Simulation summary

| Formula | Space group | System | Theory | Remark | Result |
|---|---|---|---|---|---|
| La₂Sc₄Ge₃O₂ | I4/mmm, #139 | - | hybrid DFT (HSE06) | doubtful: it includes the strain energy of another functional's geometry | formation energy -1.77 eV atom⁻¹ |
| ordered Ga₀.₂₅Al₀.₇₅P₀.₇₅As₀.₂₅ | - | film with its surfaces parallel to the (112̄0) planes, thickness: approx. 10 Å, indexing: ordered cell, substitution: Sb for outermost As | HISS+SOC | - | E_vac − E_VBM 6.11 eV |
| Ni₂B(010) slab | Pnma, #62 | film thickness 9.6 Å | hybrid DFT (HSE06) | - | density of states N(E) averaged over approximately E_F ± 0.2 eV 0.309 states/eV per atom |
| La₂O | P4/mmm, #123 | C_{O} center, site fraction 1/8 | hybrid DFT (HSE06) | - | substitution energy E_sub 5.48 eV |
| Mg3La3AuIn2 | P31m | - | HISS | - | density of states N(E) averaged over approximately E_F ± 0.4 eV 0.660 states/eV per atom |
| ordered In₀.₅Al₀.₅P₀.₇₅As₀.₂₅(112̄0) slab | P3m1, #156 | film thickness 4.0 Å | DFT (PBEsol) | - | E_vac − E_VBM 5.75 eV |
| In₂AlPAs₂ | P3m1, #156 | V_{In}[0] center (site 3 of 4), 48-atom cell, μ_i = μ_i(pure element) | mBEEF | doubtful: it includes the strain energy of another functional's geometry | E_form 3.56 eV |
| Ti₄WIn₃ | P4/mmm, #123 | V_{W}[0] center, supercell size: 32 atoms | HISS | - | density of states N(E) averaged over approximately E_F ± 0.4 eV 0.486 states/eV per atom |